Computed values

1. hcp iridium: PET-MAD-S 1.6 (machine-learned potential) (remark: without LO-TO splitting) highest zone-center phonon frequency 202 cm-1